Tl$_8$HgS$_4$ (R$\bar{3}$m, #166) was studied in r2SCAN+rVV10, where its states at the Fermi level equals 0.005 per eV per atom.

Within r2SCAN, ZrTi3 (Pmm2) is found to have a states at the Fermi level of 0.88 per eV per atom.